Relaxed structures from a DFT study of the reaction Ni(acac)2* → Ni(acac)* + acac* on Ni/Si-terminated NiSi(111) precovered with 5.2 Cl per nm²

They can include metastable forms and reference structures, such as a clean host or a free molecule. Learned potentials proposed many of the starting structures, and made any amorphous part.

A slab (Cl8Ni56Si64), relaxed in rev-vdW-DF2 with the first 68 atoms held:
128
Lattice="12.7812 0 0 -2.3901 12.0786 0 0 0 27.5" pbc="T T F"
Si 12.391 1.375 6
Si 5.402 4.395 6
Si 11.195 7.415 6
Si 4.207 10.434 6
Ni 7.761 0.351 6.214
Ni 0.773 3.371 6.214
Ni 6.566 6.391 6.214
Ni -0.422 9.41 6.214
Si 2.795 2.331 6.349
Si 8.588 5.351 6.349
Si 1.6 8.37 6.349
Si 7.393 11.39 6.349
Si 8.068 2.721 6.425
Si 1.08 5.741 6.425
Si 6.873 8.76 6.425
Si -0.115 11.78 6.425
Ni 10.09 1.681 6.56
Ni 3.102 4.701 6.56
Ni 8.895 7.721 6.56
Ni 1.907 10.74 6.56
Si 5.46 0.657 6.774
Si 11.253 3.677 6.774
Si 4.265 6.697 6.774
Si 10.058 9.716 6.774
Ni 4.741 2.824 7.511
Ni 10.534 5.844 7.511
Ni 3.546 8.863 7.511
Ni 9.339 11.883 7.511
Ni 1.213 1.257 7.78
Ni 7.007 4.277 7.78
Ni 0.018 7.296 7.78
Ni 5.811 10.316 7.78
Si 7.483 0.404 8.517
Si 0.494 3.424 8.517
Si 6.288 6.443 8.517
Si -0.701 9.463 8.517
Ni 8.646 2.4 8.731
Ni 1.658 5.42 8.731
Ni 7.451 8.439 8.731
Ni 0.463 11.459 8.731
Si 10.668 1.36 8.866
Si 3.16 1.75 8.942
Si 3.68 4.379 8.866
Si 8.953 4.77 8.942
Si 9.473 7.399 8.866
Si 1.965 7.789 8.942
Si 2.485 10.419 8.866
Si 7.758 10.809 8.942
Ni 5.182 0.71 9.077
Ni 10.975 3.73 9.077
Ni 3.987 6.749 9.077
Ni 9.78 9.769 9.077
Si 6.345 2.706 9.291
Si -0.643 5.725 9.291
Si 5.15 8.745 9.291
Si -1.838 11.765 9.291
Ni -0.167 1.853 10.028
Ni 5.627 4.873 10.028
Ni -1.362 7.892 10.028
Ni 4.432 10.912 10.028
Ni 9.087 0.286 10.296
Ni 2.099 3.305 10.296
Ni 7.892 6.325 10.296
Ni 0.903 9.345 10.296
Si 8.368 2.453 11.033
Si 1.38 5.472 11.033
Si 7.173 8.492 11.033
Si 0.185 11.512 11.033
Ni 3.747 1.437 11.187
Ni 2.542 7.48 11.205
Ni 9.532 4.462 11.266
Ni 8.345 10.522 11.269
Si 5.752 0.376 11.428
Si 11.036 0.809 11.397
Si 11.564 3.415 11.418
Si 4.548 6.403 11.411
Si 9.835 6.834 11.404
Si 10.373 9.462 11.406
Si 2.835 9.858 11.443
Ni 6.054 2.727 11.54
Si 4.041 3.798 11.476
Ni -0.898 5.77 11.579
Ni 4.858 8.779 11.562
Ni -2.088 11.821 11.591
Si 1.462 1.738 11.768
Si 7.222 4.745 11.801
Si 0.244 7.779 11.769
Si 6.043 10.773 11.757
Ni 6.488 6.939 12.538
Ni 7.619 0.89 12.732
Ni 9.953 2.322 12.843
Ni 0.629 3.94 12.785
Ni 2.943 5.364 12.844
Ni 8.767 8.369 12.829
Ni -0.569 9.984 12.769
Ni 1.76 11.413 12.853
Si 3.516 1.448 13.536
Ni 11.465 0.399 13.568
Si 9.207 4.355 13.65
Ni 10.287 6.443 13.578
Si 2.254 7.451 13.556
Ni 3.336 9.505 13.632
Si 7.997 10.387 13.638
Ni 4.603 3.528 13.684
Ni 1.085 1.615 13.917
Si 6.658 2.592 13.852
Ni -0.142 7.668 13.921
Ni 5.658 10.617 13.924
Ni 6.876 4.785 14.021
Si -0.614 5.367 14.009
Si 4.881 5.892 14.02
Si 5.228 8.365 13.952
Si -1.849 11.381 14.009
Si 3.652 11.766 14.12
Si 11.813 2.687 14.159
Si 8.133 6.628 14.216
Si 10.595 8.75 14.172
Si 9.313 0.532 14.258
Si 2.375 3.58 14.279
Si 1.153 9.634 14.283
Cl 1.271 0.258 15.859
Cl 0.061 6.297 15.885
Cl 5.715 0.361 16.094
Cl 11.593 3.019 16.232
Cl 9.097 0.723 16.311
Cl 2.405 3.831 16.344
Cl 10.232 8.941 16.252
Cl 1.074 9.788 16.352
